{"compound": "Hf-alloyed BaZrO3 perovskite with 4 Hf on the Zr sublattice per 8 formula units", "system": "one quasi-random cell, stress-free, space group P42/mmc", "method": "r²SCAN+rVV10", "remark": "not checked against measurements", "mean bond length of Ba [Å]": 2.956, "shortest bond of Ba [Å]": 2.950, "effective coordination number of Ba": 12.0, "largest displacement of Ba from its ideal site [Å]": 0.01, "mean bond length of Zr [Å]": 2.095, "shortest bond of Zr [Å]": 2.088}